{"compound": "Co₂Ir intermetallic", "space_group": "C2/m", "method": "r2SCAN", "average Bader volume of Co [Å3]": 10.3, "average Bader volume of Ir [Å3]": 15.9}
{"compound": "C₁₆H₁₀AgClN₂O₄", "space_group": "Pc", "method": "r²SCAN+rVV10", "average Bader volume of Ag [Å3]": 19.9, "average Bader volume of C [Å3]": 10.1, "average Bader volume of O [Å3]": 16.7, "average Bader volume of N [Å3]": 13.0, "average Bader volume of H [Å3]": 5.9, "average Bader volume of Cl [Å3]": 5.4}
{"compound": "Cu3Ga3Te4Se2", "space_group": "Cc", "method": "r²SCAN+rVV10", "average Bader volume of Cu [Å3]": 16.3, "average Bader volume of Ga [Å3]": 17.0, "average Bader volume of Te [Å3]": 35.5, "average Bader volume of Se [Å3]": 29.4}
{"compound": "Ru2TiSn", "space_group": "P4/mmm", "method": "r2SCAN", "average Bader volume of Ru [Å3]": 18.3, "average Bader volume of Ti [Å3]": 9.4, "average Bader volume of Sn [Å3]": 15.2}
{"compound": "Y5Ni2Pd", "space_group": "I4/mcm", "method": "r2SCAN", "average Bader volume of Y [Å3]": 19.0, "average Bader volume of Ni [Å3]": 26.4, "average Bader volume of Pd [Å3]": 37.8}
{"compound": "ZrTa₈Nb₂ intermetallic", "space_group": "C2/m", "method": "r2SCAN", "average Bader volume of Zr [Å3]": 15.6, "average Bader volume of Ta [Å3]": 19.2, "average Bader volume of Nb [Å3]": 17.1}
{"compound": "Mg₃Pd₃AgZn₂ intermetallic", "space_group": "P6̄2m", "method": "r2SCAN", "average Bader volume of Mg [Å3]": 5.7, "average Bader volume of Pd [Å3]": 23.1, "average Bader volume of Ag [Å3]": 23.8, "average Bader volume of Zn [Å3]": 15.4}
{"compound": "rubidium zinc rhodium fluoride (RbZnRhF₆)", "space_group": "Imma", "method": "r2SCAN", "average Bader volume of Rb [Å3]": 29.9, "average Bader volume of Zn [Å3]": 8.4, "average Bader volume of Rh [Å3]": 12.1, "average Bader volume of F [Å3]": 14.5}